Simulation summary

formula, system, theory, remark, result
a shorted capacitor of polar (Pca21) Hf0.5Zr0.5O2 (001) between Mo(110) electrodes, "8 cation planes thick, ordered alloy, bcc Mo strained to fit the film, abrupt single-domain model, polarization counted from cubic fluorite, with 1/2 O added and 1/2 H added for each outermost cation at its top interface, at the bottom electrode", r²SCAN+rVV10, this method missed its lab check; includes any change in the interface's bonding, "change in the electron barrier on polarization switching (pointing away from the electrode minus toward it) 0.19 eV; change in the electron barrier on polarization switching (pointing away from the electrode minus toward it, scaled to a thick film) 0.20 eV; effective screening length 0.016 Å"
parallel-plate capacitor of wurtzite-type Al₀.₆₇Sc₀.₃₃N(0001) with both Pt(111) plates grounded, "8 cation planes thick, ordered alloy with zigzag chains of the rarer cation, fcc Pt strained to fit the film, abrupt single-domain model, with 2/3 N added for each outermost cation at its top interface, at the top electrode", PBEsol on r²SCAN+rVV10 geometries, the same calculation in r2SCAN+rVV10 missed its lab check; an electrode reconstructed; includes any change in the interface's bonding, change in the electron barrier on polarization switching (pointing away from the electrode minus toward it) 0.10 eV
a shorted capacitor of tetragonal (P4mm) PbTiO3 (001) between RuO2-ended SrRuO3(001) electrodes, "17 cation planes thick, ending in PbO, cubic perovskite SrRuO3 strained to fit the film, abrupt single-domain model, with Ba in place of all the outermost cations at its top interface, at the top electrode", r²SCAN+rVV10, "this method missed its lab check; carriers spilled into the film in r2SCAN+rVV10, so barriers and fields reflect a pinned band edge, not the interface; sensitive to spin; a band edge is near the Fermi level in r2SCAN+rVV10, so carriers may spill into the film; includes any change in the interface's bonding", "change in the electron barrier on polarization switching (pointing away from the electrode minus toward it) 1.88 eV; change in the electron barrier on polarization switching (pointing away from the electrode minus toward it, scaled to a thick film) 3.33 eV; effective screening length 0.161 Å"
(0001)-oriented wurtzite AlN between short-circuited nitrogen-terminated TiN(111) electrodes, "MFM stack with abrupt interfaces, single-domain FE of 8 cation layers, rock-salt-phase TiN strained to the FE lattice", PBEsol with a finer k-mesh on r²SCAN+rVV10 geometries, the same calculation in r2SCAN+rVV10 missed its lab check; an electrode reconstructed; sensitive to the k-mesh; includes any change in the interface's bonding, change in the electron barrier on polarization switching (pointing away from the electrode minus toward it) -0.44 eV